| formula | symmetry | case | theory | remark | result |
|---|---|---|---|---|---|
| elementary step Rh(CH₂CHCH₂)₂* + H* → Rh(CH₂CHCH₂)* + CH₃CHCH₂* on Rh(100) | - | - | RPBE//rev-vdW-DF2 | the saddle is only one stage's, and another may be higher; DFT didn't follow the whole path | transition-state energy relative to the separately adsorbed reactants 0.84 eV |
| aqueous Sc-O scission with F⁻ as the etching species (ScCl₂(H₂O)-OSc(OH)₂(H₂O) cluster for Sc₂O₃) | - | 3 additional explicit water molecules, 1 M etchant, pathway in which the metal first binds the incoming group | LC-ωPBE-D3(BJ)/SMD//B3LYP-D4 | this method missed its lab check; includes the metal's uptake of water; the metal may hold too few waters; forms with a further bridge, which can be much lower, were left out | free energy of the pre-reaction complex with respect to the isolated reactants at 25 °C -74.7 kJ mol⁻¹; first transition-state free energy referenced to the reactants at infinite separation (scandium–fluorine bond formation, 25 °C) -36.3 kJ mol⁻¹; Gibbs free energy of the intermediate (bond intact, new non-water ligand on the metal) relative to the separated reactants at 25 °C -108.8 kJ mol⁻¹; free energy of the second transition state (Sc–O bond breaking and hydrogen transfer) with respect to the isolated reactants at 25 °C -60.3 kJ mol⁻¹; relative Gibbs energy of the post-reaction complex (25 °C, separated reactants as zero) -80.8 kJ mol⁻¹ |
| the reaction 5 Ti(C6H6)2(g) + 3 SiH3CH3(g) → Ti5Si3(s) + 10 C6H6(g) + 3/2 C2H4(g) + 6 H2(g) | - | - | CCSD(T) with measured sublimation enthalpies and rev-vdW-DF2's formation energy of the solid | - | heat of reaction at 298 K (ΔH) -3.44 eV |
| H₂O₂ on the clean bixbyite In₂O₃(111) surface | - | coverage 0.56 per nm², reacted: split into O2H (on In) and H (on O), 1 O-H bond opened | RPBE-D3//r2SCAN+rVV10 | other products may be lower | reactive adsorption energy from the gas (negative if exothermic) -1.60 eV |
| BN | F-43m | Ge migration by the interstitial mechanism, path: the lowest for long-range travel, charge 0 | r2SCAN | not checked against measurements | activation energy for migration 6.06 eV; pressure derivative of the migration barrier, dE_m/dP -0.3 Å3; minimum ∂E_m/∂ε_biax over orientations, (001) plane, tensile strain positive -81 meV/%; dE_m/dε for in-plane biaxial strain, (001) plane (ε > 0 in tension, max. over orientations) 58 meV/%; lowest (signed) strain coefficient of the migration energy among orientations, under uniaxial tension along [110] -129 meV/%; maximum strain derivative of the migration barrier over orientations, uniaxial stress along [110] (tensile strain positive) 121 meV/% |
| aqueous cleavage of the Ge-O bond of GeH(GeH3)2-OH (a cluster model of germanium) by OH⁻ | - | with 3 extra explicit water molecules and 1 M etchant, via an associative route | PBE0-D3(BJ)/SMD//B3LYP-D4 | this method missed its lab check | free energy of activation ΔG_act (25 °C, max. rise from reactants or any prior minimum) 38.8 kJ mol⁻¹; per-bond log10 TST rate (rate in s⁻¹) for 1 M etchant at T = 25 °C 6.0 |
| silicon (Si) | - | Ge(Si)-Cuᵢ pair, charge state 0, total spin 1/2, approximate point group C2v | DD-PBE0 on HSE06 geometries | probably depends on the cell's size | N↑ − N↓ summed over all Cu atoms 0.10 electrons; N↑ − N↓ summed over all Ge atoms 0.01 electrons; N↑ − N↓ summed over all Si atoms 0.89 electrons |
| near-interfacial O_i defect in an a-HfO₂/a-In₃GaZn₂O₈ stack | - | amorphous In₃GaZn₂O₈ layer, 5.4 Å away from interface 2, bonded to 2 oxygen when the charge is +2, and to 2 indium and 1 zinc when it is -2 | TASK | one site in one model; the glass itself may hold the carrier; includes a wider rearrangement of the stack; the defect moves or rebonds away from this site; not converged with the cell's size; its depth differs with its charge; the same calculation in HSE06 missed its lab check | 0/-2 trap level above the valence band edge of amorphous In₃GaZn₂O₈ 0.32 eV |
| GaAlAs₂ (space group P-4m2) in which Te replaces 1.56% of the As atoms (3.4×10²⁰ cm⁻³) | - | chemically ordered alloy, periodic neutral impurities, r2SCAN lattice of the undoped host, spin-orbit coupling neglected | TASK on r2SCAN geometries | not checked against measurements; the sampled k-points may miss some valleys | E_F − E_C (undoped host with the same number of electrons in jellium) 0.367 eV |
| non-crystalline Ga₂O₃ | - | Ga atom (bonded to 5 O at 1.86 to 2.09 Å), pristine structure from quench run 6 | LAK on r2SCAN geometries | such values missed their lab check; a learned potential made the glass | nuclear quadrupole coupling constant C_Q of ⁷¹Ga -25.4 MHz |
| gallium arsenide (GaAs) | - | B(Ga)-V(Ga) pair, charge 0, spin 3/2, about Cs symmetry, nucleus: As with 3 Ga at 2.46 Å, 3.89 Å from the atom with the most spin, mean of 2 alike | DD-PBE0 on HSE06 geometries | the ground state is unsure; the isotropic part lacks core polarization | ⁷⁵As isotropic hfcc 127 MHz; ⁷⁵As anisotropic hyperfine constant b (A∥ = a + 2b) 31.2 MHz |
| amorphous In-Zn mixed oxide with a molar In-to-Zn ratio of 5:1 | - | O atom (bonded to 2 In and 1 Zn; 2.92 Å from the defect) at an O vacancy holding two H (charge 0; as two H on metals; the missing O was bonded to 2 In and 1 Zn; nearest metals Zn at 1.9 Å, In at 2.2 Å, In at 2.4 Å, Zn at 3.2 Å and In at 3.4 Å) | HSE06 on r2SCAN geometries | such values missed their lab check; a learned potential made the glass; the structure isn't a minimum in HSE06; the sign means little, as η is near 1 | ¹⁷O QCC (C_Q) 4.73 MHz |
| hexagonal lanthanum oxide | P3̄m1, no. 164 | point defect Pdᵢ, each chemical potential set to the energy per atom of the pure element | HSE06 | a lower state may be missing; a hybrid suits this metal reservoir poorly; not checked against measurements | formation energy ΔE_f with the Fermi level at the center of the bandgap 3.25 eV; stable charge state q at midgap E_F 0.00 e; charge-state +4 formation energy (E_F at the VB maximum) -3.39 eV; charge-state +2 formation energy (E_F at the VB maximum) -1.42 eV; charge-state +1 formation energy (E_F at the VB maximum) 0.68 eV; charge-state 0 formation energy (E_F at the VB maximum) 3.25 eV |
| β-Si3N4(0001) with 6.0 NH2 and 6.0 NH per nm² | - | band of the rock of NH2 bonded to Si (4 modes per cell) at the reacting site before the step Ru(chd)(CO)3 → Ru(chd)(CO)2* + CO (chd = 1,3-cyclohexadiene), 1.5 nm² cell | PBEsol | not checked against measurements; less sure, as it couples to atoms that were held | infrared band strength per cell for out-of-plane polarisation 3.2 km/mol |
| reaction Ti(N(CH3)2)3Cp(g) + 11 AlH(CH3)2(g) → TiAl(s) + 10 Al(CH3)3(g) + 3 HCN(g) + 7/2 H2(g) | - | - | optB88-vdW//rev-vdW-DF2 | this method missed its lab check, putting depositions too far uphill | electronic contribution to the reaction energy -0.08 eV; thermodynamic driving force as ΔG of reaction at 200 °C, each gas at 1 bar -3.42 eV; thermodynamic driving force as ΔG of reaction at 300 °C, each gas at 1 bar -4.11 eV; thermodynamic driving force as ΔG of reaction at 400 °C, each gas at 1 bar -4.79 eV |
| the aqueous cleavage of the Si-O bond of Si(C2H5)(CH3)2-OSiH3 (a cluster model of a silylated oxide or low-k film) by F⁻ | - | 3 further explicit waters, etchant at 1 mol/L, associative path | LC-ωPBE-D3(BJ)/SMD//B3LYP-D4 | this method missed its lab check; the change with temperature is unreliable | per-bond log10 TST rate (rate in s⁻¹) for 1 M etchant at T = 80 °C -3.6 |
| reaction MoO2(acac)2(g) + 4 HCOOH(g) → Mo(s) + 11 HCHO(g) + 3 CO(g) | - | acac: acetylacetonate | CCSD(T) with measured sublimation enthalpies | - | heat of reaction at 298 K (ΔH) 12.08 eV |
| CaF₂(111) | - | reaction Ca* + F* + Ga(NMe2)3(g) → Ca(NMe2)* + GaF(NMe2)2(g) at a top Ca atom (originally bonded to 7 F), surface area of 1.52 nm² per cell | ωB97M-V//r2SCAN+rVV10 | not checked against measurements | ΔE_rxn for the ligand-uptake step 1.52 eV |
| the gas-phase dissociative ionization e⁻ + Sc(tBu)Cl2 → Sc(tBu)Cl⁺ + Cl + 2 e⁻ | - | - | ωB97M-V//ωB97X-D3(BJ) | not checked against measurements | thermochemical reaction threshold ΔE(0 K) 11.11 eV |
| ordered Hf₀.₅Zr₀.₅O₂ | Pc, no. 7 | Ti(Hf)-Hᵢ pair, polar o-phase, Hf/Zr on alternating (001) planes, q = -3, defect point group C1 | HSE06 at r2SCAN's lattice | - | H–Zr bond length at the defect 1.966 Å |
| reaction Si₃H₈* → SiH₃SiH₂* + SiH₃* on Si-terminated tetragonal WSi₂(112) precovered with 14.5 Si per nm² | - | in-plane cell area 1.24 nm² | rev-vdW-DF2 | this method missed its lab check on clean surfaces' barriers; an adsorbed state may be short-lived; the surface itself rearranges; the layer rearranges into a lower form than its reference; the search may have missed a lower arrangement of the layer | activation energy of the reverse reaction from the separately adsorbed products 2.38 eV |
| shorted metal-ferroelectric-metal structure of Pca2_1 HfO₂(001) with Ti-terminated TiN(111) as top and bottom electrodes | - | 8 cation planes thick, rock-salt TiN strained to fit the film, abrupt single-domain model, polarization counted from cubic fluorite, with 1/2 O added and 1/2 H added for each outermost cation at its top interface, polarized toward the top interface | LDA on r2SCAN+rVV10 geometries | not checked against measurements; includes any change in the interface's reconstruction | hydroxylation energy of the stoichiometric interface relative to O₂ and H₂ at 0 K, uncorrected -6.91 eV per OH added |
| C interstitial near the 4H-SiC(112̄0)/nitrided SiO₂ interface | - | 0.9 Å into the 4H-SiC from interface 2, bonded to 1 O at charge +2, bonded to 1 N + 3 Si at charge -2 | HSE06 | one site in one model; this method missed its lab check | thermodynamic transition level ε(+1/0) relative to the 4H-SiC valence band maximum 1.02 eV; +1/0 ionization level below the CBM of 4H-SiC 2.12 eV; +1/0 trap level above the valence band edge of amorphous SiO₂ 3.61 eV; separation between the amorphous SiO₂ conduction-band edge and the +1/0 trap level, E_C − E_t 3.86 eV; thermodynamic transition level ε(0/-1) relative to the 4H-SiC valence band maximum 2.84 eV; 0/-1 ionization level below the CBM of 4H-SiC 0.30 eV |
| gaseous TaCl3(OiPr) | - | name: trichloro(isopropoxo)tantalum | binary-encounter-Bethe (BEB) theory on G0W0 levels//ωB97X-D3(BJ) | not checked against measurements | maximum total EI cross section 25.1 Å²; electron kinetic energy at the ionisation cross-section peak (E_peak) 72 eV |